First-principles data

At the PET-OMat-S (machine-learned potential) level, Mn substituting for Co in A15 V3Co (1/8 substitution) shows a substitution energy E_sub of 0.0 eV.
At the revPBE level, Sn substituting for Fe in rhombohedral BiFeO3 (R3c) (1 in 6) (remark: doubtful: it includes the strain energy of another functional's geometry) shows a substitution energy E_sub of 0.7 eV.
According to DFT (PBEsol), Pb substituting for Ga in ScGa2AlN4 (P-42m, no. 111) (1/8 substitution) has a substitution energy E_sub of 3.6 eV.
According to rev-vdW-DF2, Se substituting for S (site 2 of 4) in GeSb2S4 (R3m, no. 160) (1/16 substitution) has a substitution energy E_sub of 0.1 eV.
According to DFT (PBE), Cd substituting for Zn (next to 4 S) in ordered ZnS0.5Se0.5 (P-4m2, no. 115) (1/16 substitution) has a substitution energy E_sub of 0.4 eV.
At the DFT-LDA level, Ta substituting for Nb (site 4 of 4) in Nb4Se7Te (P3m1) (1 in 12) (remark: doubtful: it includes the strain energy of another functional's geometry) shows a substitution energy E_sub of 0.1 eV.
According to PET-OMat-S (machine-learned potential), As substituting for Ge (next to 4 Ge) in Ge5Si3 (Pmm2) (1 in 20) has a substitution energy E_sub of 0.2 eV.
At the MACE-MPA-0 (machine-learned potential) level, Cu substituting for Zn in zinc-blende ZnSe (F-43m, no. 216) (1/16 substitution) shows a substitution energy E_sub of 1.1 eV.
According to DFT (PBEsol), O substituting for N (next to 3 Al and 3 Sc) in Sc2AlN3 (P-3m1, no. 164) (1/12 substitution) has a substitution energy E_sub of -2.7 eV.
According to vdW-DF, a substitutional Hf atom in fcc Cu (1/27 substitution) (remark: doubtful: it includes the strain energy of another functional's geometry) has a substitution energy E_sub of 0.3 eV.
According to DFT (PBE), Bi substituting for Ge in PtGe2 (Pnnm) (1 in 16) (remark: doubtful: it includes the strain energy of another functional's geometry) has a substitution energy E_sub of 0.5 eV.
According to SevenNet-l3i5 (machine-learned potential), Ti substituting for Sc (site 2 of 2) in Y3Sc2AlN6 (P3m1) (1 in 6) has a substitution energy E_sub of 0.6 eV.
At the PET-OMAD-S (machine-learned potential) level, W substituting for Ti in Ti2AlN (P63/mmc) (1 in 16) shows a substitution energy E_sub of 1.9 eV.
At the DFT (PBEsol) level, Sc substituting for Ca (next to 1 Ge and 3 Si) in Sr2Ca2SiGe (Pmn21) (1 in 8) shows a substitution energy E_sub of 0.3 eV.
According to PET-OMat-S (machine-learned potential), Cd substituting for Cu in CuGaI4 (I-4, no. 82) (1/5 substitution) (remark: doubtful: it relaxed to a cell whose proportions differ from the given one's by over 8%) has a substitution energy E_sub of -0.2 eV.
At the WC level, Cd substituting for Li in LiCl (R-3m) (under +1% of biaxial strain in the (111) plane, 1 in 16) (remark: doubtful: it includes the strain energy of another functional's geometry) shows a substitution energy E_sub of 4.2 eV.